RPBE on rescaled r²SCAN geometries run on excess nitrogen atom in a-W4N, one supercell, top saddle on the easiest periodic (endless) path, surrounded by W at 1.96, 2.00, 2.04, 2.12 Å, no zero-point energy (remark: not checked against measurements; exchange with the host's own atoms wasn't searched, and may be easier; for H in metallic glasses such barriers are mostly above the measured ones; a learned potential made the glass) finished: permeability activation energy EΦ per atom referenced to N2(g) = 0.82 eV, diffusion barrier = 1.69 eV
HSE06 on r²SCAN geometries run on amorphous multicomponent oxide with In, Ga and Zn cations in a mole ratio of 5:1:6, Zn atom (bonded to 4 O at 1.94 to 2.17 Å), non-defective cell, melt-quench realization 7 (remark: such values missed their lab check; a learned potential made the glass; the sign means little, as η is near 1) finished: ⁶⁷Zn C_Q = 25.6 MHz